With HSE06+D3(BJ), we obtain for Hf₃Se₂ in No. 139 an elastic constant C33 of 104.8 GPa, an elastic constant C44 of 70.29 GPa and a Poisson's ratio (Hill average) of 0.200.